PBE+D3(BJ) run on InGa2N3 [Cm, no. 8] (remark: doubtful: it includes the strain energy of another functional's geometry) finished: formation energy per atom = -0.43 eV atom⁻¹
PBE+D3 run on In6Se3Te2S [Cm, no. 8] (remark: doubtful: it includes the strain energy of another functional's geometry) finished: formation energy per atom = -0.47 eV atom⁻¹